Calculated properties

Compound	Space group	Case	Theory	Remark	Result
bixbyite In2O3	Ia-3	Mo on In's site next to interstitial O, in its lowest form at each charge	HSE06	not checked against measurements	relaxation volume of the defect with charge +1, electron chemical potential at the VBM 2.2 Å³; relaxation volume in charge state +1 with the Fermi level at the conduction band minimum 8.1 Å³; (dE_f/dε_∥)_min over orientations, (001) biaxial strain, tension positive, q = +1, E_F = E_VBM -52 meV/%; maximum dE_f/dε over defect orientations for biaxial tensile strain in the (001) plane, q = +1, E_F at the VBM -6 meV/%; lowest slope of formation energy vs. tensile strain among defect orientations, uniaxial stress along [110], charge +1, Fermi level at the valence band maximum -52 meV/%; max. dE_f/dε over orientations (uniaxial stress ∥ [110], tensile ε > 0, q = +1, E_F = E_VBM) 48 meV/%
elementary step SiH₃CH₃(ads) → CH₃(ads) + SiH₃(ads) on MnP-structured RhSi(011) (cell axes b < a < c) terminated by Si, at Si precoverage of 12.6 nm⁻²	-	in-plane cell area 1.58 nm²	rev-vdW-DF2	this method missed its lab check on clean surfaces' barriers; the search may have missed a lower arrangement of the layer	activation energy from the adsorbed reactant 1.58 eV; transition-state energy relative to the separately adsorbed products 2.36 eV; transition-state energy referenced to the vapor-phase reactant 1.23 eV
platinum (Pt)	Fm3̄m	unsupported (111) film with a thickness of 0.68 nm, made, 3-atomic-layer slab, ordered F adsorption on the top side at a coverage of 7.5 × 10¹⁴ atoms/cm², conduction along [12̄1] at 300 K	PBEsol	not checked against measurements	conductance per unit width in the ballistic limit (Fermi energy shifted by -0.2 eV) 14.1 G₀/nm; conductance per unit width in the ballistic limit (Fermi energy shifted by -0.1 eV) 14.9 G₀/nm; conductance per unit width in the ballistic limit (Fermi energy shifted by +0.1 eV) 12.3 G₀/nm; conductance per unit width in the ballistic limit (Fermi energy shifted by +0.2 eV) 10.9 G₀/nm
HfO₂ (amorphous, 6.7 surface OH per nm²)	-	C atom (in a molecule with no bond to the surface; bonded to 3 H and S) of intact adsorbed MeSO3H, surface coverage 0.84 nm⁻²	r2SCAN ΔSCF on r2SCAN+rVV10 geometries	its lab check passed, but had no case like this; one small patch, and a learned potential made the glass; at best metastable, as a reacted form is lower	C 1s core-level binding energy (CLBE, from the surface's pre-adsorption vacuum level, aligned to one measured peak) 290.32 eV
Si2H6 adsorbed on bare bixbyite Y2O3(111)	-	coverage 0.52 per nm², intact	ωB97M-V//r2SCAN+rVV10	not checked against measurements; at best metastable, as a reacted form is lower in r2SCAN+rVV10	binding energy to the surface (negative if bound) -1.44 eV
initial complex formed between Ti(CH₃O)I₃ and CH₃OH in the gas phase before protolytic cleavage to Ti(CH₃O)₂I₂ and HI	-	total electron spin 0	PW6B95-D3(BJ)//ωB97X-D3(BJ)	not checked against measurements	enthalpy relative to the separated reactants at 298 K -56.4 kJ mol⁻¹
Cl-passivated Ge(100)-(2×1), one Cl per dimer atom, with 0.8 O per nm² adsorbed	-	reaction H2O(g) → O(surface) + H2(g), surface area of 1.28 nm² per cell	RPBE//r2SCAN+rVV10	r2SCAN+rVV10 missed its lab check on metals; a rebuilt layer, which a real surface needn't reach	mean energy of reaction for building up this coverage from zero 0.51 eV
Ta₂AlC	P6₃/mmc	Li-on-Ta substitution	r2SCAN	not checked against measurements	dissolution energy of Li with elemental bulk Li and Ta as reference states 1.45 eV